Computed values

At the r²SCAN with a full core hole level, an O atom (neighbours Zn at 1.93 Å (which has 3 O), Zn at 1.97 Å (4 O), Zn at 2.01 Å (4 O), Zn at 2.02 Å (4 O); 2.79 Å from the defect) at an O vacancy (charge 0; the missing O was bonded to 5 Zn; nearest metals Zn at 1.9 Å, Zn at 2.0 Å, Zn at 2.1 Å, Zn at 2.4 Å and Zn at 2.6 Å) in amorphous Ga-Zn oxide (Ga:Zn = 1:5) (1 eV broadening, energy scale calibrated to ZnO's measured peak) (remark: such values missed their lab check; a learned potential made the glass) shows an onset energy of the oxygen K-edge NEXAFS spectrum at the 0.25 Mb level of 531.89 eV, a spectral centroid Ec of the oxygen K-edge absorption in the range 528 to 548 eV of 538.62 eV, an energy position of peak 1 of 3 in the O K-edge X-ray absorption near-edge structure of 534.3 eV, a photon energy of O K-edge absorption peak 2 of 3 of 536.4 eV and an O K-edge absorption peak energy (3rd of 3 peaks) of 545.1 eV. At the G0W0@ωB97X-D3(BJ)//ωB97X-D3(BJ) level, gaseous SF4 (name: sulfur tetrafluoride) (remark: not checked against measurements) shows an ionisation energy of occupied level 7, counted from the highest, degenerate levels grouped of 20.3 eV, an ionisation energy of occupied level 8, counted from the highest, degenerate levels grouped of 20.7 eV, an ionisation energy of occupied level 9, counted from the highest, degenerate levels grouped of 21.3 eV, an ionisation energy of occupied level 10, counted from the highest, degenerate levels grouped of 25.7 eV, an ionisation energy of occupied level 11, counted from the highest, degenerate levels grouped of 37.7 eV and an ionisation energy of occupied level 12, counted from the highest, degenerate levels grouped of 39.8 eV. At the r²SCAN+rVV10 level, the reaction B(C2H5)3(g) → B(C2H5)2* + C2H5* (dissociative adsorption; B(C2H5)2 goes to the N rest atom and C2H5 to the Ga adatom) at an adatom and the nearest rest atom (bare Ga and bare N) on clean GaN(000-1) surface with gallium adatoms in a (2×2) arrangement (1.05 nm² cell) (remark: this method missed its lab check on barriers) shows an activation energy from the adsorbed state of 0.39 eV, a ΔETS with reactants at infinite separation as reference of -0.73 eV, a reverse barrier of 2.44 eV and a max(Ej − Ei) over all states i and later states j of the reaction path of 0.39 eV. According to r²SCAN+rVV10, the band of the antisymmetric Si-Cl stretch of Cl bonded to Si (2 modes per cell) at the reacting site after the step O-H* + Si(nPr)Cl3 → O-SiCl3* + C3H8 on α-cristobalite SiO2(101) with 4.9 single silanols per nm² (1.6 nm² cell) (remark: not checked against measurements; the product may have lower forms) has an integrated IR absorption intensity per cell, polarised along the surface normal of 1.2 km/mol. At the transition-state theory on rev-vdW-DF2//r²SCAN+rVV10 level, the etch step Cl2(g) → Cl (on 1 O and 1 Zn) + Cl (on 2 Zn), with the surface's Zn-O formed, and Zn-O parted (Cl2 breaking its Cl-Cl bond) on bare wurtzite ZnO(10-10) (1.34 nm² cell) (remark: not checked against measurements; a lower path may exist) shows a log10 of the forward rate constant (s⁻¹) at 25 °C, starting from the adsorbed reactant of 9.2, a log10 of the forward rate constant (s⁻¹) at 250 °C, starting from the adsorbed reactant of 10.9 and a log10 of the forward rate constant (s⁻¹) at 600 °C, starting from the adsorbed reactant of 11.8. At the PBE0-D3(BJ) on r²SCAN+rVV10 geometries level, one Kr atom in GeSe2 glass (at one cell's lowest site, centred 3.33 Å from the nearest atom of the undisturbed glass, closest contact Kr to Se 3.52 Å) (remark: not checked against measurements; a learned potential made the glass) shows an energy of solution from the gas phase (negative if energetically favourable) of -0.20 eV. At the r²SCAN with half a core hole level, an O atom (of a hydroxyl; neighbours In at 2.18 Å (which has 6 O), In at 2.23 Å (5 O), In at 2.32 Å (5 O); H at 0.998 Å; 1.0 Å from the defect) at interstitial H (charge +1; as a hydroxyl; nearest metals In at 2.6 Å, Ga at 2.7 Å, In at 2.7 Å, In at 2.9 Å and In at 3.0 Å) in amorphous mixed oxide of indium, gallium and zinc in the atomic proportions 3:1:1 (1 eV broadening, energy scale calibrated to ZnO's measured peak) (remark: such values missed their lab check; a learned potential made the glass) shows an onset energy of the oxygen K-edge NEXAFS spectrum at the 0.25 Mb level of 533.10 eV, a spectral centroid Ec of the oxygen K-edge absorption in the range 528 to 548 eV of 540.06 eV, an energy position of peak 1 of 3 in the O K-edge X-ray absorption near-edge structure of 534.8 eV, a photon energy of O K-edge absorption peak 2 of 3 of 537.6 eV and an O K-edge absorption peak energy (3rd of 3 peaks) of 540.2 eV. At the RPBE//rev-vdW-DF2 level, Si2Cl6* → 2 SiCl3* at the Si-terminated NbSi2(10-12) surface covered beforehand by 6.5 CH3 per square nanometre (1.53 nm² cell) (remark: the surface itself rearranges; the layer rearranges into a higher form than its reference, and a lower one may exist; may include a further rebuilding of the surface; further bonds break past the saddle; the reactant is unbound in this method, so this means little) shows a barrier height from the adsorbed reactant to the transition state of 3.43 eV. According to PBEsol with spin-orbit coupling, an α-In2Se3-type monolayer of Ga2Se2Te (Se-Ga-Se-Ga-Te from the bottom) (relaxed from a polar start, fourfold metal below and sixfold above) (remark: not checked against measurements; rough, as the gap is nearly or fully closed) has a valence band edge Ev relative to the upper vacuum level (at fractional position 0.07 along the line from Γ to K) of -4.805 eV and a vacuum-aligned CBM (top-side vacuum, 0.96 of the way from Γ to M) of -4.787 eV. At the r²SCAN+rVV10 level, a ZrSSe monolayer on a GaSe monolayer in AbbA CbA stacking, with ZrSSe ordered S-Zr-Se from the bottom (sites lettered from the bottom, anions in capitals, strained to a common lattice) (remark: not checked against measurements) shows an energy with respect to the AbbA BaC stacking configuration of -11.69 meV per unit cell, a d_int (distance between the layers' facing atomic planes) of 3.124 angstrom, a potential step (top vacuum minus bottom vacuum) of -106.4 mV, a rigid-layer shear (C) mode frequency of 15.7 cm⁻¹, a wavenumber of the rigid-layer breathing mode of 29.5 cm⁻¹ and a net number of electrons transferred per unit area from the lower layer to the upper layer of 0.99 ×10¹² cm⁻². At the RPBE-D3//r²SCAN+rVV10 level, NF3 on the hydroxylated (001) facet of monoclinic-phase HfO2 bearing 7.6 bridging OH nm⁻² (coverage 0.95 per nm², reacted: split into NO (with O from the surface, on O) and 3 × F (on Hf), 3 F-N bonds opened) (remark: not checked against measurements; other products may be lower) shows an E_ads for reactive adsorption from the gas phase (negative if exothermic) of -5.00 eV. According to RPBE, diffusion of the interstitial F along the Σ11 (113)[1-10] symmetric tilt grain boundary in fluorite CoSi2 (remark: not checked against measurements; some host atoms leave their sites in the lowest form; not relaxed in its magnetic state) has an energy of the defect at the boundary minus that of the same defect in bulk CoSi2 of -1.55 eV. At the r²SCAN+rVV10 level, the short-circuited RuO2(100)/Pca2_1-HfO2(001)/RuO2(100) heterostructure with each electrode terminated by its O plane (8 cation planes thick, rutile RuO2 strained to fit the film, abrupt single-domain model, polarization counted from cubic fluorite, polarized from bottom to top, with one O moved from the film's outermost layer into the electrode at the top interface, one per 79 Å², neutral cell, planes counted from the interface that the polarization points away from) (remark: not checked against measurements; an electrode reconstructed) shows a LDOS at EF (cation plane 7) of 0.0020 per eV per cation and a LDOS at EF (cation plane 8) of 0.043 per eV per cation. At the HSE06 level, Pd incorporated on the Si sublattice (Pd_Si) in beta-Si3N4 (charge -3, spin 1/2, about C1 symmetry, nucleus: N with 3 Si at 1.68 to 2.12 Å and 1 Pd at 2.06 Å, 2.06 Å from the atom with the most spin) shows an integrated p spin density inside the atomic PAW sphere of 0.013 electrons. According to r²SCAN, Si-doped α-Ga2O3 (R-3c) with 3.12% of the Ga sites substituted (1.3×10²¹ cm⁻³) (periodic array of neutral dopants, at the undoped r2SCAN lattice, site symmetry 3) (remark: not checked against measurements) has a ⟨dNN⟩ around Si of 1.830 angstrom, a length of the shortest bond to silicon of 1.769 angstrom, a max. Si NN distance of 1.892 angstrom, an off-site displacement of the silicon atom of 0.12 angstrom and an average first-nearest-neighbor (1NN) distance at the host site prior to substitution of 1.999 angstrom. According to ωB97M-V/SMD//B3LYP-D4 with 12 explicit outer waters, the reaction [Zn(C3H4N2)2(H2O)4]²⁺ + C3H4N2 ⇌ [Zn(C3H4N2)3(H2O)3]²⁺ + H2O in aqueous solution (ligand, in any protonation state: imidazole) (remark: this method missed its lab check; the method's mean absolute error on like measurements is 2.5 log units) has a log10 of the complex formation constant at 25 °C of 3.3 and a ΔrG⦵(25 °C) of -19.0 kJ/mol.